| Compound | Symmetry | Method | Result |
|---|---|---|---|
| Ni2HfSnO6 | No. 146 | r²SCAN+U | N_V (300 K) 1e+21 per cm³; spacing between the uppermost valence band and the next one of like spin 0.00 eV; ΔE to VB top of opposite spin 0.10 eV |
| NiSiAsP2 | No. 8 | r²SCAN | plasma energy 4.37 eV; square root of the mean-square Fermi velocity 6.21 ×10⁵ m/s; ρ_0λ product 16.9 ×10⁻¹⁶ Ω m²; min. plasma freq. 3.57 eV; maximum plasma energy ħω_p 5.07 eV; resistivity–mean free path product along the best axis 13.7 ×10⁻¹⁶ Ω m² |